Crystal & Symmetry & Theory & Result \\
\hline
BaMgSi & P4/nmm & r2SCAN+rVV10 & calculated band gap 0.00 eV \\
Rb2PrTe2Br & P-3m1 & r2SCAN+rVV10 & mean electron effective mass 0.69 electron masses \\
CdGa2GeAs4 & I-42m & r2SCAN, with faces that a learned potential relaxed and DFT didn't & formation energy of a 5 nm particle, from slabs that a learned potential relaxed and DFT didn't -0.135 eV per atom \\
MgSc8In22TcS48 & P1 & r2SCAN meta-GGA & formation energy -1.09 eV per atom \\
ScInO3 & Ibca & HSE06 hybrid DFT & calculated least direct gap 4.23 eV; calculated band gap with spin-orbit coupling 4.17 eV \\
Be2HfN2 & P6_3/mmc & r2SCAN meta-GGA & net magnetic moment 0.00 μB per atom \\
CaY7Ag2Si6As4 & R3m & r2SCAN meta-GGA & volume 22.1 Å³ per atom \\
In2GeTe6 & C2/c & a fit to the RPA's screening (on r2SCAN's bands) & inverse range of the screening 1.09 Å⁻¹ \\